Calculated properties

MoSe2 [P-6m2] | HSE06 | calculated lowest direct bandgap: 1.78 eV; vs measured: MoSe2 (P63/mmc): smallest direct gap 1.55 eV (single crystal, 300 K, A exciton transition energy, exciton binding not added, piezoreflectance)
BaH2TeO2F4 [Pmn21, #31] | r2SCAN | maximum electromechanical coupling coefficient k_t²: 1.5 % | maximum longitudinal piezoelectric coefficient d_33: 11.6 pC/N | maximum longitudinal piezoelectric stress coefficient: 0.30 C/m2 | maximum effective transverse piezoelectric coefficient e31,f: 0.41 C/m2 | maximum longitudinal piezoelectric voltage coefficient: 105.4 mV m/N | maximum piezoelectric energy-harvesting FOM (e31,f)²/(ε_0ε_r): 2.8 GPa
LaGaTeO6 [P312, #149] | r2SCAN | average electron effective mass: 0.62 m_e
ilmenite-type manganese metastannate | r2SCAN+U | net magnetization: 0.0 μ_B/atom
strontium perrhenate [P-3, #147] | r2SCAN | density ρ: 4.58 g/cm^3 | energy above the lowest-energy combination of other phases: 9 meV per atom | cohesive energy per atom: 5.78 eV atom⁻¹; vs measured: SrRe2O8 (phase not stated): density 4.95 g/cm³
SrB2C2 [P4/mbm, #127] | r2SCAN+rVV10 | net magnetization: 0.0 μ_B/atom
Rb3CuAg2P2 [C2/m, #12], temperature: 300 | r2SCAN | 4ph scattering rate Γ_4ph normalised by the total rate for heat-carrying modes at 300 K (BTE with r2SCAN force constants): 23 % | κ-weighted median phonon MFP (r2SCAN, BTE, 300 K): 10.0 nm
Ra2BiNbO6 [R-3, #148] | r2SCAN | average electron effective mass: 1.15 m_e